{"formula": "NiSi", "sg": "Pnma", "case": "Pt-N complex (substitutional Pt and off-center substitutional N on two Ni sites), MnP type structure, 96-site supercell, 3.45 Å apart, on lattice sites 3.34 Å apart, sharing 1 host neighbour, N beside 3 Si and 1 Ni", "xc": "PBEsol on rescaled r2SCAN geometries", "remark": "not checked against measurements; may include binding to the vacancy beside N", "binding energy (positive if they attract) [eV]": 0.117}
{"formula": "CH* + NH* formation from CHNH* on the (210) plane of HfSi with a terminating Si layer (unit cell edges b < c < a)", "xc": "RPBE//rev-vdW-DF2", "activation barrier from the adsorbed reactant [eV]": 1.11}
{"formula": "α-Al2O3", "sg": "R-3c", "case": "Ca on Al's site next to Ca on Al's site, charge -1, spin 1/2, about C1 symmetry, nucleus: Al with 6 O at 1.82 to 1.97 Å, 1.92 Å from the atom with the most spin", "xc": "PBEsol on HSE06 geometries", "quadrupole coupling eQVzz/h of ²⁷Al [MHz]": 3.85, "net spin on the atom (in its Voronoi cell) [electrons]": -0.005}
{"formula": "theta-TaN", "sg": "P-6m2", "case": "vacancy-assisted diffusion of substitutional P on N sites, path: the lowest for long-range travel within one plane", "xc": "r²SCAN", "remark": "a rival form or path lies close; a doubtful electronic state; not checked against measurements", "migration volume (positive if pressure raises the barrier) [Å³]": 1.6, "slope of the migration barrier with tensile biaxial strain in the (001) plane [meV/%]": -112, "slope of the migration barrier with tensile strain under uniaxial stress along [100] (minimum over orientations) [meV/%]": -77, "slope of the migration barrier with tensile strain under uniaxial stress along [100] (maximum over orientations) [meV/%]": 34}
{"formula": "polar-face SiO2/4H-SiC interface model 4", "case": "O atom (bonded to 1 H at 0.97 Å and 2 Si at 1.76 to 1.87 Å; bonded to the added H; 1.0 Å into the amorphous SiO2 from the interface at the Si face (0001) of 4H-SiC) at a regular C-C bond with added 2 H (charge +2; 0.1 Å into the 4H-SiC from the interface at the Si face (0001) of 4H-SiC) in a stack", "xc": "r2SCAN ΔSCF on HSE06 geometries", "remark": "atoms' shifts narrowly missed their lab check; one small model of the interface; a bond of the stack has broken; the named bond stays whole, and another breaks", "core-level O 1s binding-energy shift (relative to the same atom without the defect) [eV]": 4.07}
{"formula": "β-Si3N4(0001) surface with 6.0 NH2 groups and 6.0 NH groups per nm²", "case": "etch step (*N)2(*NH)Ge(NH2) + HCl(g) → (*N)2(*NH)GeCl + NH3(g) (HCl replacing NH2; Ge in place of the reacting Si atom), 1.50 nm² cell", "xc": "transition-state theory on HSE06-D3(BJ)//r2SCAN+rVV10 with a CCSD(T) cluster correction", "remark": "r2SCAN+rVV10 missed its lab check on barriers; a higher saddle may lie on the way; a proton is already shared or passed in the adsorbed state; the saddle covers only a later part of the step", "log10 of the rate constant of crossing the barrier in s⁻¹ (from the adsorbed state, 25 °C)": -11.3, "log10 of the rate constant of crossing the barrier in s⁻¹ (from the adsorbed state, 250 °C)": -0.9, "log10 of the rate constant of crossing the barrier in s⁻¹ (from the adsorbed state, 600 °C)": 4.7}
{"formula": "SiO2(101) (α-cristobalite, 4.9 single silanols/nm²)", "case": "reaction Ge-O-H* + AlMe3 → Ge-O-AlMe2* + CH4 (next cycle's ligand exchange; following O-H* + GeCl4 → O-GeCl3* + HCl and then O-GeCl3* + H2O → O-GeCl2(OH)* + HCl and then O-GeCl2(OH)* + H2O → O-GeCl(OH)2* + HCl and then O-GeCl(OH)2* + H2O → O-Ge(OH)3* + HCl; the grafted Ge is bonded to one O of the surface), 1.63 nm² cell", "xc": "RPBE//r2SCAN+rVV10", "remark": "not checked against measurements", "adsorption energy before reaction (negative if bound) [eV]": -0.31, "reaction energy (from the separated reactants to the separated products) [eV]": -1.54, "reaction energy (from the separated reactants to the separated products, at the best site found) [eV]": -1.88, "reaction energy (from the separated reactants to the adsorbed products, before desorption) [eV]": -1.33, "desorption energy of the gaseous product [eV]": -0.22}
{"formula": "Al7BN8", "sg": "Cm", "case": "Pt at an interstitial site (Pt_i), an ordered alloy", "xc": "r²SCAN", "remark": "the spin is unsure; a lower state may be missing", "unpaired electrons (charge +4)": 0.0, "unpaired electrons (charge +2)": 0.0, "unpaired electrons (charge +1)": 1, "unpaired electrons (charge 0)": 0.0, "unpaired electrons (charge -2)": 0.0, "local moment on the Pt atom (charge +1, in its PAW sphere) [μB]": 0.47}
{"formula": "anatase TiO2", "case": "Co substituting for Ti (Co_Ti), net spin 4 μB at charge -1 and 3 μB at charge -2", "xc": "HISS", "remark": "such values missed their lab check", "emission width at 0 K (electron capture at charge -1) [eV]": 0.59}
{"formula": "single Cu adatom on the Ta(110) surface alloy with 25 at.% Mn in the outermost layer", "xc": "GGA-PBEsol", "remark": "the clean slab's structure differs between functionals; the added element's arrangement is assumed", "distance to the nearest Ta atom (at the easiest hop's saddle) [Å]": 2.48, "height above the clean surface's outermost atom (at the easiest hop's saddle) [Å]": 2.04, "Bader charge (at the easiest hop's saddle) [e]": -0.34, "magnitude of its Hirshfeld spin moment (at the easiest hop's saddle) [μB]": 0.00}
{"formula": "diffusion of the O self-interstitial along the (111) twin boundary in monoclinic HfO2", "case": "charge -2", "xc": "GGA-PBEsol", "remark": "the same calculation in r2SCAN missed its lab check; no finite-size charge correction; the two grains differ in potential", "migration barrier (along [1-10]) [eV]": 1.69, "migration barrier (in the plane, perpendicular to [1-10]) [eV]": 1.79, "migration barrier in the easiest direction minus the bulk's [eV]": 1.47}
{"formula": "amorphous InGaZnO_x (In/Ga/Zn molar ratio 1/1/4)", "case": "Zn atom (bonded to 4 O; 3.99 Å from the defect) at an O vacancy (charge 0; the missing O was bonded to 3 Zn; nearest metals Zn at 1.6 Å, Zn at 1.7 Å, Zn at 2.1 Å, Zn at 3.0 Å and Zn at 3.0 Å)", "xc": "r²SCAN", "remark": "such values missed their lab check; a learned potential made the glass", "quadrupole coupling C_Q of ⁶⁷Zn [MHz]": -19.0, "field-gradient asymmetry η": 0.53}